| compound | space group | theory | magnetic moment per atom [μ_B/atom] |
|---|---|---|---|
| Co2ZrCa | P4/mmm | HSE06 | 0.51 |